## Al6Be6C3S4Se5 (P-4m2, tetragonal), temperature: 300
r2SCAN results
lattice thermal conductivity along [001] at 300 K obtained by solving the BTE with r2SCAN force constants: 19.43 W/m-K
κL(isotopically pure)/κL(natural) − 1 (r2SCAN, 300 K): 26.1 %

## M'-erbium tantalate, temperature: 300
r2SCAN results
lattice thermal conductivity along [001] at 300 K obtained by solving the BTE with r2SCAN force constants: 7.42 W/m-K

## MgCdSb2 (P212121), temperature: 300
r2SCAN results
lattice thermal conductivity along [001] at 300 K obtained by solving the BTE with r2SCAN force constants: 1.87 W/m-K

## BaGa2Te4 (P4/nbm, tetragonal), temperature: 300
r²SCAN+rVV10 results
lattice thermal conductivity along [001] at 300 K obtained by solving the BTE with r2SCAN force constants: 2.83 W/m-K

## Al3As4In (I-42m, tetragonal), temperature: 300
r2SCAN results
lattice thermal conductivity along [001] at 300 K obtained by solving the BTE with r2SCAN force constants: 25.60 W/m-K

## Cd2HgSb4Zn (Pc, monoclinic), temperature: 300
r2SCAN results
lattice thermal conductivity along [001] at 300 K obtained by solving the BTE with r2SCAN force constants: 0.58 W/m-K

## Be4GeSiSe4 (R3m), temperature: 300
r2SCAN results
lattice thermal conductivity along [001] at 300 K obtained by solving the BTE with r2SCAN force constants: 39.78 W/m-K
κL(isotopically pure)/κL(natural) − 1 (r2SCAN, 300 K): 39.5 %

## As4Ba3KV (P-43n, cubic), temperature: 300
r2SCAN results
lattice thermal conductivity along [001] at 300 K obtained by solving the BTE with r2SCAN force constants: 0.76 W/m-K

## BaO6TeZr (P312, trigonal), temperature: 300
r2SCAN results
lattice thermal conductivity along [001] at 300 K obtained by solving the BTE with r2SCAN force constants: 2.80 W/m-K

## indium(III) bromide (Fddd, orthorhombic), temperature: 300
r2SCAN results
lattice thermal conductivity along [001] at 300 K obtained by solving the BTE with r2SCAN force constants: 1.30 W/m-K

## F5KNi (P212121, orthorhombic), temperature: 300
r2SCAN results
lattice thermal conductivity along [001] at 300 K obtained by solving the BTE with r2SCAN force constants: 1.19 W/m-K

## AgCuBeSnTe4 (I-4), temperature: 300
r²SCAN+rVV10 results
lattice thermal conductivity along [001] at 300 K obtained by solving the BTE with r2SCAN force constants: 3.66 W/m-K

## BeGeN2 (Pna21, orthorhombic), temperature: 300
r2SCAN results
lattice thermal conductivity along [001] at 300 K obtained by solving the BTE with r2SCAN force constants: 68.81 W/m-K

## pyrochlore lanthanum hafnate, temperature: 300
r2SCAN results
lattice thermal conductivity along [001] at 300 K obtained by solving the BTE with r2SCAN force constants: 2.95 W/m-K

## zinc-blende ZnS (F-43m, cubic), temperature: 300
r2SCAN results
lattice thermal conductivity along [001] at 300 K obtained by solving the BTE with r2SCAN force constants: 35.99 W/m-K
measured: thermal conductivity = 26.5 W/(m K) (zincblende, 273 K)

## ZnBeTe2 (P-4m2), temperature: 300
r²SCAN+rVV10 results
lattice thermal conductivity along [001] at 300 K obtained by solving the BTE with r2SCAN force constants: 18.89 W/m-K

## Cl2MgS2Se4Sn3 (P-3m1, trigonal), temperature: 300
r²SCAN+rVV10 results
lattice thermal conductivity along [001] at 300 K obtained by solving the BTE with r2SCAN force constants: 0.64 W/m-K

## Al7AuO16Sr6 (I-42d, tetragonal), temperature: 300
r2SCAN results
lattice thermal conductivity along [001] at 300 K obtained by solving the BTE with r2SCAN force constants: 2.94 W/m-K

## GaGeLiO4 (P4122, tetragonal), temperature: 300
r2SCAN results
lattice thermal conductivity along [001] at 300 K obtained by solving the BTE with r2SCAN force constants: 13.59 W/m-K

## MgO3Zn2 (P63mc, hexagonal), temperature: 300
r2SCAN results
lattice thermal conductivity along [001] at 300 K obtained by solving the BTE with r2SCAN force constants: 25.75 W/m-K

## MoP2S2 (P3m1), temperature: 300
r²SCAN+rVV10 results
lattice thermal conductivity along [001] at 300 K obtained by solving the BTE with r2SCAN force constants: 0.72 W/m-K

## InS3Zr (P-3m1, trigonal), temperature: 300
r²SCAN+rVV10 results
lattice thermal conductivity along [001] at 300 K obtained by solving the BTE with r2SCAN force constants: 0.87 W/m-K

## Cd2SSe3 (P21, monoclinic), temperature: 300
r²SCAN+rVV10 results
lattice thermal conductivity along [001] at 300 K obtained by solving the BTE with r2SCAN force constants: 1.65 W/m-K

## hafnium germanate (I41/amd, tetragonal), temperature: 300
r2SCAN results
lattice thermal conductivity along [001] at 300 K obtained by solving the BTE with r2SCAN force constants: 14.33 W/m-K
ratio of lattice thermal conductivity to coefficient of linear thermal expansion at 300 K (r2SCAN): 4.69 MW/m

## HoO4Y (Cm, monoclinic), temperature: 300
r2SCAN results
lattice thermal conductivity along [001] at 300 K obtained by solving the BTE with r2SCAN force constants: 12.80 W/m-K

## Hg2CdZnS4 (I-4), temperature: 300
r²SCAN+rVV10 results
lattice thermal conductivity along [001] at 300 K obtained by solving the BTE with r2SCAN force constants: 0.70 W/m-K

## BeSiP2 (I-42d), temperature: 300
r2SCAN results
lattice thermal conductivity along [001] at 300 K obtained by solving the BTE with r2SCAN force constants: 131.61 W/m-K

## HgCd3Sb3As2P3 (P1)
r2SCAN results
lattice thermal conductivity along [001] at 300 K obtained by solving the BTE with r2SCAN force constants: 1.32 W/m-K

## Cs7LiPb8 (Pa-3, cubic), temperature: 300
r²SCAN+rVV10 results
lattice thermal conductivity along [001] at 300 K obtained by solving the BTE with r2SCAN force constants: 0.12 W/m-K

## BeMgSe2 (I-42d, tetragonal), temperature: 300
r²SCAN+rVV10 results
lattice thermal conductivity along [001] at 300 K obtained by solving the BTE with r2SCAN force constants: 17.01 W/m-K

## ilmenite zinc metastannate, temperature: 300
r²SCAN+rVV10 results
lattice thermal conductivity along [001] at 300 K obtained by solving the BTE with r2SCAN force constants: 6.90 W/m-K

## CdCs2Se4Si (C2/c, monoclinic), temperature: 300
r²SCAN+rVV10 results
lattice thermal conductivity along [001] at 300 K obtained by solving the BTE with r2SCAN force constants: 0.26 W/m-K